At the r²SCAN level, AuY10P5S4 in P4/mmm shows an avg. imaginary dielectric constant from band-to-band transitions (800–2500 nm) of 14.9, an average C_abs/V of a small sphere in water (λ = 700–1350 nm) of 19.9 μm² per μm³ and an average C_abs/V of a small sphere in water (λ = 400–700 nm) of 17.0 μm² per μm³.